1. single Cu atom adsorbed on a pseudomorphic Ir bilayer on Ru(0001): transition-state theory on RPBE with r2SCAN+rVV10's prefactor (remark: not checked against measurements; the added element's arrangement is assumed; only a scale, as the barrier is under 3 kT) rate per path of hopping in the easiest direction (250 °C) 1.2e+11 s⁻¹, rate per path of hopping in the easiest direction (400 °C) 2.3e+11 s⁻¹
2. a single Co adatom on Cu(100) with a quarter monolayer of I: transition-state theory on PBEsol with r2SCAN+rVV10's prefactor (remark: not checked against measurements; the added element's arrangement is assumed) rate per path of hopping in the easiest direction (25 °C) 1.6 s⁻¹, rate per path of hopping in the easiest direction (100 °C) 480 s⁻¹, rate per path of hopping in the easiest direction (250 °C) 320000 s⁻¹, rate per path of hopping in the easiest direction (400 °C) 1.2e+07 s⁻¹